When C2GeMn4Si (space group P-6m2) is calculated with r2SCAN meta-GGA, the reflectivity (450 nm) is 49 %, the reflectivity (550 nm) is 52 %, the reflectivity (633 nm) is 58 % and the reflectivity (650 nm) is 58 %.